Calculated properties

Task: estimate the HSE result for CrMnCo4Al2 [R-3m].
Answer: calculated bandgap energy 0.0 eV

Q: What does HSE give for Fe3IrSc2 [R-3m] (spins parallel)?
A: The largest single-site spin moment (m_max) is 2.868 Bohr magnetons.

Task: estimate the HSE result for Sc3SiS2 [Immm] (-0.5% biaxial strain in the (001) plane).
Answer: calculated bandgap energy 0.0 eV

Task: estimate the MS0 result for ordered PbS0.5Se0.25Te0.25 [I-42m].
Answer: me* 0.43 m0

Task: estimate the HISS result for Fe7Ni2 [P-3m1] (+2.4% biaxial strain in the (0001) plane).
Answer: calculated bandgap energy 0.0 eV

Task: estimate the GGA-PBEsol result for LaSm3N4 [Pm-3m].
Answer: magnetic moment per atom 1.9 μB/atom

When CaMoO3 (Pnma) is measured, the formation enthalpy is -296 kcal/mol (298 K).
Q: What does GGA-PBEsol give for CaMoO3 [I4/mcm]?
A: The E_form is -2.5 eV atom⁻¹.

Task: estimate the HSE result for O3PbSr [Pm-3m].
Answer: Poisson's ratio (Voigt–Reuss–Hill average) 0.275, longitudinal sound velocity vl (polycrystalline) 5.487 km/s, polycrystalline transverse sound velocity 3.057 km/s and Debye temperature from elastic constants 411.3 K

Q: What does r²SCAN give for ordered Sn0.5Ge0.5Pb2 [P-3m1]?
A: The electronic DOS in a window of about ±0.4 eV centered on the Fermi energy is 0.257 states/eV per atom.

Q: What does MGGAC give for AgCNO [Pm]?
A: The median photon energy hν for optical transitions is 6.121 eV.

Task: estimate the r²SCAN result for H6Sr2Zn [P-3m1].
Answer: me* 0.37 m0

Q: What does GGA-PBEsol give for CoNi2Ru [Pm]?
A: The E_form is 0.1 eV atom⁻¹.